DFT results

Q: What does rev-vdW-DF2//r2SCAN+rVV10 give for the ligand transfer F* + NbCl5 → Cl* + NbFCl4, which hands Cl to a top Ga atom (originally bonded to 3 F and 2 O) on fluorinated β-Ga2O3 (010) surface with an F coverage of 11.6 nm⁻² (in-plane supercell area: 1.37 nm2) (remark: r2SCAN+rVV10 missed its lab check on barriers; a higher saddle may lie on the way; a lower path may exist; the ligand ends on another atom; the surface is metastable, as it has a lower form)?
A: The largest cumulative energy rise from any state to a later one on the reaction and desorption pathway is 1.06 eV.

Task: estimate the DFT-r2SCAN result for an O atom (bonded to 4 In; 3.00 Å from the defect) at an O vacancy holding one H (charge +1; as H on metal; the missing O was bonded to 4 In; nearest metals In at 2.1 Å, In at 2.2 Å, In at 2.3 Å, In at 2.6 Å and In at 3.5 Å) in In-Ga-Zn oxide (amorphous, 10:1:1 metal atomic ratio) (remark: such values missed their lab check; a learned potential made the glass).
Answer: ¹⁷O C_Q 1.53 MHz and electric-field-gradient (EFG) asymmetry η 0.82